First-principles data

r2SCAN meta-GGA predicts that Zr2CoCu (space group P4/mmm, #123) has a states at the Fermi level of 0.69 per eV per atom.